Simulation summary

When Ag on the Pt site in L12 PtNi3 (Pm-3m) (1 in every 8 substituted) is calculated with PBE, the ΔE_sub is 1.08 eV.